Computed values

formula & space group & theory & formation energy from the elements [eV atom⁻¹] \\
\hline
Al$_{2}$NiCa & Cmcm, No. 63 & r²SCAN & -0.50 \\
Mg2PdCd2 & I4/mmm & r²SCAN & -0.24 \\